When orthorhombic K₃TaNb₂O₉ (Cmmm) (-0.8% biaxial strain in the (001) plane) is calculated with DFT (PBEsol), the calculated band gap is 1.68 eV.
When rhombohedral Co₄AlGe₃ (R3) is calculated with DFT (PBEsol), the V/N is 11.8 Å3/atom.